Calculated properties

- Ba4Sb3As in P1: rMS-RPBEl (remark: doubtful: it includes the strain energy of another functional's geometry) alloy formation enthalpy from the C2/m parent compounds BaSb and BaAs 13.68 meV per atom